{"formula": "amorphous Ti0.6Ta0.4O1.89N0.21 on GaN", "xc": "r²SCAN", "remark": "a learned potential made the glass", "density of the insulating layer [g cm⁻³]": 4.988, "insulator's high-frequency relative permittivity ε∞": 4.673}
{"formula": "Y0.7Ba0.3O1.35 on top of GaN", "xc": "r²SCAN", "remark": "a learned potential made the glass", "density of the insulating layer [g cm⁻³]": 4.937, "insulator's high-frequency relative permittivity ε∞": 3.595}